First-principles data

tetragonal BiIn₂Te₄ in I4/m
functional: r²SCAN+rVV10
largest atomic moment: 0.43 μB
magnetisation: 0.00 T
lead of parallel spins over the best other order: -5 meV per magnetic atom

Rh2Zn in Immm
functional: DFT (r2SCAN)
largest atomic moment: 0.43 μB
magnetisation: 0.23 T
size of the spin polarisation at Fermi level: 27 %
lead of parallel spins over the best other order: 12 meV per magnetic atom